Calculated properties

DFT-r2SCAN run on am-InGaZnO₄, 11 non-hydroxyl O atoms (those within 4 Å of the defect) at interstitial H (charge -1; as a hydroxyl; nearest metals Ga at 2.4 Å, In at 2.5 Å, In at 2.7 Å, In at 2.9 Å and In at 3.1 Å) (remark: not checked against measurements; a learned potential made the glass; metals trap two of the electrons, and in HSE06 such forms are almost never as stable as charge +1; includes a lasting rearrangement of the glass; without the cell's charged background, about 0.2 eV higher per unit of positive charge) finished: mean O 1s binding energy shift in the initial-state approximation, relative to the same atoms without the defect = 0.10 eV